Calculated properties

[PET-OMat-S+D3(BJ) (machine-learned potential)] xenon (P63/mmc), at 4 GPa: enthalpy relative to the fcc phase = 4.770 meV/atom